With r²SCAN+rVV10, we obtain for Al$_2$PN [Amm2] a formation energy of -0.59 eV per atom.
With SCAN, we obtain for La$_2$ScAlO$_6$ [C2/m] an electron effective mass of 0.87 electron masses.
With DFT-PBEsol, we obtain for argyrodite Li$_6$PO$_5$Cl a volume of 10.7 Å³ per atom.
Calculations on LuBiO$_4$ [P2/c] with PBEsol+D3 (remark: doubtful: it includes the strain energy of another functional's geometry) yield a formation energy of -2.21 eV per atom.
With DFT-PBEsol, we obtain for hexagonal Gd$_2$O$_2$S (+1.5% (11-20) biaxial strain) a strain normal to the (11-20) plane of -1.214 %.
Calculations on ZrTe [P63/mmc] (on the lattice of TiTe) with DFT (LDA) yield a density of states within about 0.2 eV of the Fermi level of 0.372 states/eV per atom and a mean Fermi velocity of 3.501 10⁵ m/s.
With DFT-r2SCAN, we obtain for CdAu$_5$P [P4/mmm] (remark: without LO-TO splitting) a highest zone-center phonon of 186 cm⁻¹.
Calculations on Hf$_2$SnS$_2$Se$_4$ [P3m1] with HSE06+D3 yield an electron effective mass of 0.44 electron masses.
With PBEsol+SOC, we obtain for MgK$_2$SiTeSe$_3$ [Cm] (constrained to the MgTl$_2$SiTeSe$_3$ lattice) an electron effective mass of 0.46 electron masses.
Calculations on Au$_2$CuSn [Fm-3m] (under 4 GPa) with OFR2 yield a volume of 16.9 Å³ per atom.
Calculations on Ta3Ru2CN4 [P3m1] with DFT (LDA) yield a density of states within about 0.2 eV of the Fermi level of 0.665 states/eV per atom.
With DFT-PBEsol, we obtain for Sr$_2$NiPtO$_6$ [P-3m1] a formation energy of -1.68 eV per atom.
With DFT-r2SCAN, we obtain for TiCo2Si6 [P-3m1] a volume of 13.9 Å³ per atom.
Calculations on Ag$_3$BiSe$_4$ [Pmn2$_1$] with PET-OMat-S (machine-learned potential) (remark: without LO-TO splitting) yield a highest zone-center phonon of 159 cm⁻¹.
Calculations on GaSbO$_4$ [C2/m] (+0.75% [010]/[001] shear strain) with DFT-PBEsol yield an electron effective mass of 0.23 electron masses.
With DFT (LDA), we obtain for HfTe2I2 [P-1] (remark: doubtful: it includes the strain energy of another functional's geometry) a formation energy of -0.87 eV per atom.